With DFT (r2SCAN), we obtain for KO5S2Ti2Y2 (space group P4/mmm) a bulk elastic modulus of 80 GPa.
Calculations on RuAl2 (space group I4/mmm) with DFT (r2SCAN) yield a bulk elastic modulus of 185 GPa.
With r²SCAN+rVV10, we obtain for AuCuTe4 (space group P2/c) a bulk elastic modulus of 40 GPa.
Calculations on IrRu3Zr4 (space group Pmmm) with DFT (r2SCAN) yield a bulk elastic modulus of 195 GPa.
Calculations on Cu2Ge(PO4)2(OH)2·4H2O (space group P21/c) with DFT (r2SCAN) yield a bulk elastic modulus of 37 GPa.
With DFT (r2SCAN), we obtain for ordered Ba0.5Ca0.5Au (space group P4/mmm) a bulk elastic modulus of 44 GPa.
Calculations on Sn3TeSe8 (space group R-3m) with r²SCAN+rVV10 yield a bulk elastic modulus of 30 GPa.
Calculations on Ba2Cr2O13Ti4 (space group C2/m) with r²SCAN+U yield a bulk elastic modulus of 142 GPa.
With DFT (r2SCAN), we obtain for Co4Y5 (space group C2/m) a bulk elastic modulus of 60 GPa.
With DFT (r2SCAN), we obtain for Ag5In (space group P-62m) a bulk elastic modulus of 97 GPa.
With DFT (r2SCAN), we obtain for Al4Cu2Fe (space group I4/mmm) a bulk elastic modulus of 120 GPa.
With DFT (r2SCAN), we obtain for Cr4GaS8Zn (space group F-43m) a bulk elastic modulus of 86 GPa.